Q: What does r²SCAN give for polar o-phase ZrO₂ (Pca21, No. 29) with anion-site fractions of 3.12% N and 3.12% H (lowest unconstrained ferroelectric switching pathway identified for 32 f.u., Zr₃₂O₆₀N₂H₂ supercell, zero external stress) (remark: not checked against measurements; its saddle is one of uniform reversal)?
A: The switching barrier is 34.5 meV per formula unit.

Task: estimate the GGA-PBEsol result for polar orthorhombic (Pca21) ZrO2 with uncompensated vacancies on 3.12% of the O sites ((111) film at -2% biaxial strain, Zr32O62 cell, uniform polarization reversal with oxygen crossing the cation planes, through Pbcm) (remark: not checked against measurements).
Answer: switching barrier 96.1 meV per formula unit, energy of the reversed state relative to the start, with the dopants left in place -0.6 meV per formula unit and spontaneous polarization (half the charge switched along c) 61.6 μC/cm²

Q: What does GGA-PBEsol give for Sr/W co-substituted Pca2₁ ZrO₂ (Sr on 6.25% of cation sites, W on 6.25% of cation sites) (zero stress, single Zr₂₈Sr₂W₂O₆₄ SQS, lowest-energy unconstrained switching path found, 32 f.u. reversed) (remark: not checked against measurements; its saddle is one of uniform reversal)?
A: The switching barrier is 9.1 meV per formula unit.

Q: What does HSE06 on r2SCAN+rVV10 geometries give for polar orthorhombic (Pca21) ZrO2 with Sc on 6.25% of the cation sites, compensating vacancies on 1.56% of the O sites and uncompensated vacancies on 3.12% of the O sites (stress-free, one quasi-random Zr30Sc2O61 cell, uniform polarization reversal through the tetragonal structure) (remark: not checked against measurements; probably an upper bound)?
A: The switching barrier is 30.1 meV per formula unit.

Q: What does r²SCAN give for HfO₂:Gd (Pca2₁, 6.25% cation-site substitution, 1.56% of O sites vacant for charge balance) (+2% biaxially strained (001) film, disorder represented by a single Hf₃₀Gd₂O₆₃ SQS, concerted polarization flip via Pbcm as the oxygens pass between cations from one side of their plane to the other) (remark: not checked against measurements)?
A: The switching barrier is 182.9 meV per formula unit, the energy of the reversed state relative to the start, with the dopants left in place is 5.0 meV per formula unit and the spontaneous polarization (half the charge switched along c) is 72.0 μC/cm².

Task: estimate the GGA-PBEsol result for wurtzite Al₀.₇₅Sc₀.₂₅N with 4.17% Si on the cation sublattice and 4.17% C on the anion sublattice (zero stress, one Al₃₄Sc₁₂Si₂C₂N₄₆ SQS supercell, coherent switching path through the planar layered-hexagonal structure) (remark: not checked against measurements).
Answer: switching barrier 113.2 meV per formula unit, energy of the reversed state relative to the start, with the dopants left in place 38.8 meV per formula unit and spontaneous polarization (half the charge switched along c) 117.0 μC/cm²

Task: estimate the LDA result for polar orthorhombic (Pca21) ZrO2 with La on 6.25% of the cation sites and Ta on 6.25% of the cation sites ((001) film at -2% biaxial strain, one quasi-random Zr28La2Ta2O64 cell, uniform polarization reversal with the polar and spacer layers swapping roles) (remark: not checked against measurements).
Answer: switching barrier 23.1 meV per formula unit, energy of the reversed state relative to the start, with the dopants left in place -3.0 meV per formula unit and spontaneous polarization (half the charge switched along c) 58.5 μC/cm²

Q: What does r2SCAN+rVV10 give for Al/W co-substituted Pca2₁ ZrO₂ (Al on 6.25% of cation sites, W on 3.12% of cation sites) (mechanically free, single SQS configuration Zr₂₉Al₂WO₆₄, uniform polarization flip, spacer layers turn polar and polar layers turn into spacers) (remark: not checked against measurements)?
A: The switching barrier is 17.8 meV per formula unit, the energy of the reversed state relative to the start, with the dopants left in place is 7.2 meV per formula unit and the spontaneous polarization (half the charge switched along c) is 40.1 μC/cm².

Q: What does HSE06 on r2SCAN+rVV10 geometries give for wurtzite AlN co-doped with Be (25% of cation sites) and Ti (25% of cation sites) (zero stress, single Al₂₄Be₁₂Ti₁₂N₄₈ SQS, lowest-energy unconstrained switching path found, 48 f.u. reversed) (remark: not checked against measurements)?
A: The switching barrier is 48.8 meV per formula unit.

Q: What does GGA-PBEsol give for HfO₂:Sc (Pca2₁, 6.25% cation-site substitution, 1.56% of O sites vacant for charge balance) ((001) epitaxial film, -1% biaxial strain, alloy modeled by one Hf₃₀Sc₂O₆₃ SQS, polarization reversal of 32 formula units along the lowest path found without constraints) (remark: not checked against measurements; the path passes a structure below both polar states)?
A: The switching barrier is 29.1 meV per formula unit.

Q: What does LDA give for wurtzite GaN with Mg on 6.25% of the cation sites and W on 2.08% of the cation sites (stress-free, one quasi-random Ga44Mg3WN48 cell, uniform polarization reversal through the layered hexagonal structure) (remark: not checked against measurements)?
A: The switching barrier is 406.0 meV per formula unit, the energy of the reversed state relative to the start, with the dopants left in place is -3.1 meV per formula unit and the spontaneous polarization (half the charge switched along c) is 134.7 μC/cm².

Q: What does r²SCAN give for polar orthorhombic (Pca21) HfO2 with Eu on 12.5% of the cation sites and compensating vacancies on 3.12% of the O sites (stress-free, one quasi-random Hf28Eu4O62 cell, lowest unconstrained path found for polarization reversal in 32 formula units) (remark: not checked against measurements)?
A: The switching barrier is 45.5 meV per formula unit.

Q: What does HSE06 on r2SCAN+rVV10 geometries give for ferroelectric Pca21-phase Hf₀.₅Zr₀.₅O₂ with uncompensated V_O (1.56% of O sites) ((111) epitaxial film, -2% biaxial strain, alloy modeled by one Hf₁₆Zr₁₆O₆₃ SQS, polarization reversal of 32 formula units along the lowest path found without constraints) (remark: not checked against measurements; a path that begins at a vacancy wasn't tried)?
A: The switching barrier is 30.8 meV per formula unit.

Q: What does HSE06 on r2SCAN+rVV10 geometries give for ZrO₂:Ba (Pca2₁, 6.25% cation-site substitution, 3.12% of O sites vacant for charge balance) (-2% biaxially strained (111) film, disorder represented by a single Zr₃₀Ba₂O₆₂ SQS, concerted polarization flip via Pbcm as the oxygens pass between cations from one side of their plane to the other) (remark: not checked against measurements)?
A: The switching barrier is 119.0 meV per formula unit.

Q: What does GGA-PBEsol give for polar orthorhombic (Pca21) Hf0.5Zr0.5O2 with Lu on 6.25% of the cation sites and compensating vacancies on 1.56% of the O sites ((001) film at -2% biaxial strain, one quasi-random Hf15Zr15Lu2O63 cell, uniform polarization reversal with the polar and spacer layers swapping roles) (remark: not checked against measurements)?
A: The switching barrier is 50.5 meV per formula unit, the energy of the reversed state relative to the start, with the dopants left in place is 20.2 meV per formula unit and the spontaneous polarization (half the charge switched along c) is 55.2 μC/cm².

Task: estimate the r2SCAN+rVV10 result for Si/Ti co-substituted Pca2₁ HfO₂ (Si on 3.12% of cation sites, Ti on 3.12% of cation sites) (zero stress, single Hf₃₀SiTiO₆₄ SQS, homogeneous polarization switching via Pbcm, O ions crossing the cation planes) (remark: not checked against measurements).
Answer: switching barrier 174.6 meV per formula unit, energy of the reversed state relative to the start, with the dopants left in place 0.2 meV per formula unit and spontaneous polarization (half the charge switched along c) 74.3 μC/cm²

Task: estimate the r2SCAN+rVV10 result for polar orthorhombic (Pca21) HfO₂ with Y on 12.5% of the cation sites and compensating vacancies on 3.12% of the O sites, with the dopants filling adjacent cation planes in turn, normal to the polar phase's b axis (zero stress, Hf₂₈Y₄O₆₂ supercell, homogeneous switching via Pbcm with O atoms crossing the cation planes) (remark: not checked against measurements).
Answer: switching barrier 165.5 meV per formula unit, energy of the reversed state relative to the start, with the dopants left in place 17.6 meV per formula unit and spontaneous polarization (half the charge switched along c) 69.3 μC/cm²

Task: estimate the LDA result for Hf₀.₅Zr₀.₅O₂:Ba (Pca2₁, 3.12% cation-site substitution, 1.56% of O sites vacant for charge balance) (-3% biaxially strained (001) film, disorder represented by a single Zr₁₆Hf₁₅BaO₆₃ SQS, concerted polarization flip via Pbcm as the oxygens pass between cations from one side of their plane to the other) (remark: not checked against measurements).
Answer: switching barrier 106.6 meV per formula unit, energy of the reversed state relative to the start, with the dopants left in place 0.3 meV per formula unit and spontaneous polarization (half the charge switched along c) 62.8 μC/cm²

Task: estimate the LDA result for wurtzite AlN co-doped with Ca (4.17% of cation sites) and Ge (4.17% of cation sites) (zero stress, one Al₄₄Ca₂Ge₂N₄₈ SQS supercell, coherent switching path through the planar layered-hexagonal structure) (remark: not checked against measurements).
Answer: switching barrier 208.7 meV per formula unit, energy of the reversed state relative to the start, with the dopants left in place 3.0 meV per formula unit and spontaneous polarization (half the charge switched along c) 133.9 μC/cm²

Q: What does r²SCAN give for polar orthorhombic ZrO₂ (No. 29) with 3.12% of the anions replaced by N and 1.56% of the O sites vacant to balance charge ((111) film at -2% biaxial strain, Zr32O61N2 cell, lowest unconstrained path found for polarization reversal in 32 formula units) (remark: not checked against measurements)?
A: The switching barrier is 23.6 meV per formula unit.

Q: What does r2SCAN+rVV10 give for wurtzite AlN co-doped with B (16.7% of cation sites) and Lu (16.7% of cation sites) (zero stress, one Al₃₂B₈Lu₈N₄₈ SQS supercell, coherent switching path through the planar layered-hexagonal structure) (remark: not checked against measurements)?
A: The switching barrier is 255.2 meV per formula unit, the energy of the reversed state relative to the start, with the dopants left in place is -16.6 meV per formula unit and the spontaneous polarization (half the charge switched along c) is 123.4 μC/cm².